First-principles data

LDA+SOC gives an isolated sheet of ReMoSe4 a DOS near E_F (about ±0.2 eV) of 0.531 states/eV per atom.

GGA-PBEsol gives NbMoSe4 (P-6m2) (+1.5% biaxial strain in the (0001) plane, other dimensions held) a DOS near E_F (about ±0.2 eV) of 0.479 states/eV per atom.